Simulation summary

Formula; Space group; Theory; Debye temperature (elastic) [K]
BeZn3Se3S; R3m; HSE06; 330.4
As2 S1 Sc6; C2/m; r²SCAN; 439.0
In4PAsSb2; Amm2; PET-OMAD-S (machine-learned potential); 211.9
Be1 Mg1 Te4 Zn2; P3m1; PBEsol; 222.4